Simulation summary

Task: estimate the r2SCAN meta-GGA result for AlNbO4 (space group No. 216) (external pressure of 2 GPa).
Answer: volume 23.1 Å³/atom

Q: What does HSE06 hybrid DFT give for Ag5Sn (space group No. 5)?
A: The volume is 18.6 Å³/atom.

Task: estimate the SCAN result for CaRuAl2 (space group No. 123).
Answer: density of states within about 0.2 eV of the Fermi level 0.331 states/eV per atom and mean Fermi velocity 4.883 10⁵ m/s

Q: What does r²SCANh give for CaIn2O4 (space group No. 63) (+1.5% (100) biaxial strain, out-of-plane dimension fixed)?
A: The calculated band gap is 3.02 eV.
Experimentally, unstrained CaIn2O4 (Pnma) has a band gap of 3.2 eV (powder, approximate, RuO2-loaded photocatalyst).

Task: estimate the MACE-MPA-0 (machine-learned potential) result for CaInO2Br (space group No. 12).
Answer: formation energy -2.16 eV/atom

Task: estimate the optB88-vdW result for Cu3PtGa4 (space group No. 123) (remark: doubtful).
Answer: density of states within about 0.2 eV of the Fermi level 0.337 states/eV per atom

Q: What does DFT-LDA give for BaSc2Te4 (space group Cccm)?
A: The hole mass (harmonic mean over directions) is 1.062 m_e.

Q: What does r2SCAN meta-GGA give for AuCu2VSe4 (space group P-42m)?
A: The calculated band gap is 0.70 eV.

Q: What does vdW-DF-C09 give for BaSrMgB2O6 (space group No. 8) (remark: doubtful)?
A: The hole mass (harmonic mean over directions) is 1.323 m_e.

Task: estimate the PBEsol on HSE06 bands + SOC result for Cd2SeTe (space group No. 115).
Answer: electron mobility at 300 K (mean over directions) 966.9 cm²/(V s), electron mobility at 300 K (in the basal plane) 957.0 cm²/(V s), electron mobility at 300 K (along c) 986.7 cm²/(V s), hole mobility at 300 K (mean over directions) 81.19 cm²/(V s), hole mobility at 300 K (in the basal plane) 92.77 cm²/(V s) and hole mobility at 300 K (along c) 58.05 cm²/(V s)

Task: estimate the PET-OMAD-S+D3(BJ) (machine-learned potential) result for Li2BaSrSb2 (space group No. 164) (remark: without LO-TO splitting).
Answer: highest zone-center phonon 367 cm-1

Q: What does evGW0@PBEsol give for Sc2InN3 (space group I4/mmm) (+2.25% biaxial strain in the (001) plane, other dimensions held)?
A: The calculated smallest direct gap is 1.814 eV.